{"formula": "amorphous SiO2 with 4.1 OH per nm²", "case": "band of the antisymmetric C-H stretch of CH3 bonded to N (the higher in wavenumber of 2 such; one mode per cell) at the reacting site after the step O-H* + (O)2Hf(NEtMe)2* → (O)3Hf(NEtMe)* + HNEtMe (earlier: Hf(NEtMe)4 binds at O-H and loses NEtMe as HNEtMe, then the grafted group loses NEtMe as HNEtMe to another O-H), 1.5 nm² cell", "xc": "r2SCAN+rVV10", "remark": "one small patch, and a learned potential made the glass; the product may have lower forms", "average bond length for the stretching mode [Å]": 1.092, "axial component of the bond's Cartesian interatomic force constant [eV/Å²]": 29.9}